Simulation summary

| Formula | Case | Functional | Remark | Energy of the heaped or upright form less the flat-lying form [eV] |
|---|---|---|---|---|
| a 6-atom Cu cluster on bare RuAl(110) | unreacted with the surface | DFT-PBEsol | the same calculation in r2SCAN+rVV10 missed its lab check | 0.73 |
| Ti_6 on clean α-Al2O3(0001) | no reaction with the surface | DFT-PBEsol | the same calculation in r2SCAN+rVV10 missed its lab check; the flat form isn't level | -0.23 |
| a 6-atom In cluster on α-cristobalite SiO2(101) with 4.9 single silanols per nm² | unreacted with the surface | HSE06+D3(BJ)//r2SCAN+rVV10 | the same calculation in r2SCAN+rVV10 missed its lab check; the flat form isn't level | -0.13 |
| 3-atom Ru cluster on the bare TiN(100) surface | no reaction with the surface | DFT-PBEsol | the same calculation in r2SCAN+rVV10 missed its lab check | 1.07 |
| a 5-atom Pt cluster on bare TaC(100) | unreacted with the surface | DFT-PBEsol | the same calculation in r2SCAN+rVV10 missed its lab check; a larger cell may hold a lower, longer shape | -0.20 |
| 2-atom Ir cluster on the bare ZrN(100) surface | no reaction with the surface | DFT-PBEsol | the same calculation in r2SCAN+rVV10 missed its lab check | 2.00 |
| Co4 cluster adsorbed on the clean (-111) surface of monoclinic HfO2 | no reaction with the surface | rev-vdW-DF2 | the same calculation in r2SCAN+rVV10 missed its lab check | -0.15 |
| a 3-atom Ag cluster on Ag(111) | unreacted with the surface | RPBE | the same calculation in r2SCAN+rVV10 missed its lab check | 0.32 |
| a 5-atom Ir cluster on a free monolayer of MoS2, with one top S in 16 missing | unreacted with the surface | r2SCAN+rVV10 | this method missed its lab check; rests on an intact structure that is metastable against reacting with the surface | -1.87 |
| a 5-atom Ru cluster on graphene | unreacted with the surface | r2SCAN+rVV10 | this method missed its lab check | -1.43 |
| a 4-atom Au cluster on Si(111), with one CH3 on each top Si atom | unreacted with the surface | HSE06+D3(BJ)//r2SCAN+rVV10 | the same calculation in r2SCAN+rVV10 missed its lab check; may include a change of the surface itself; the flat form may be barely stable, or a saddle | -0.42 |
| adsorbed tungsten cluster of 6 atoms on single-layer MoTe2 | no reaction with the surface | r2SCAN+rVV10 | this method missed its lab check; rests on an intact structure that is metastable against reacting with the surface; the program warned about an electronic state | -2.85 |
| Sb_5 supported on single-layer h-BN | no reaction with the surface | rev-vdW-DF2 | the same calculation in r2SCAN+rVV10 missed its lab check | -1.98 |
| adsorbed tantalum cluster of 6 atoms on single-layer WSe2 | no reaction with the surface | HSE06+D3(BJ)//r2SCAN+rVV10 | the same calculation in r2SCAN+rVV10 missed its lab check | -3.82 |
| In_5 cluster adsorbed on Mo(110) | no reaction with the surface | RPBE | the same calculation in r2SCAN+rVV10 missed its lab check; a larger cell may hold a lower, longer shape | 0.69 |
| 6-atom Al cluster on the bare MgO(100) surface | no reaction with the surface | r2SCAN+rVV10 | this method missed its lab check | 0.01 |
| a 3-atom Ru cluster on bare AlN(10-10) | unreacted with the surface | rev-vdW-DF2 | the same calculation in r2SCAN+rVV10 missed its lab check; the flat form isn't level | 0.61 |
| 2-atom copper cluster on the bare (110) surface of rutile TiO2 | no reaction with the surface | HSE06+D3(BJ)//r2SCAN+rVV10 | the same calculation in r2SCAN+rVV10 missed its lab check; the program warned about an electronic state; the heaped form may be barely stable, or a saddle; depends on the slab's thickness | 1.48 |
| cluster of 5 silver atoms on the ruthenium (0001) surface with a quarter monolayer of oxygen ordered (2×2) in hcp hollow sites | no reaction with the surface | r2SCAN+rVV10 | this method missed its lab check; a larger cell may hold a lower, longer shape; the slab's magnetism may be an artefact | 0.42 |
| 6-atom Ir cluster on the bare IrO2(110) surface | no reaction with the surface | DFT-PBEsol | the same calculation in r2SCAN+rVV10 missed its lab check; may include a change of the surface itself; the thin slab distorts | -0.21 |
| a 6-atom Al cluster on W(110) | unreacted with the surface | RPBE | the same calculation in r2SCAN+rVV10 missed its lab check | 0.93 |
| a 4-atom Ti cluster on bare β-Mo2N(001) | unreacted with the surface | DFT-PBEsol | the same calculation in r2SCAN+rVV10 missed its lab check; rests on an intact structure that is metastable against reacting with the surface | 2.87 |
| In_5 cluster adsorbed on Al(111) | no reaction with the surface | DFT-PBEsol | the same calculation in r2SCAN+rVV10 missed its lab check | 0.43 |
| a 4-atom W cluster on bare GaN(10-10) | unreacted with the surface | HSE06+D3(BJ)//r2SCAN+rVV10 | the same calculation in r2SCAN+rVV10 missed its lab check; rests on an intact structure that is metastable against reacting with the surface; the flat form isn't level | 1.02 |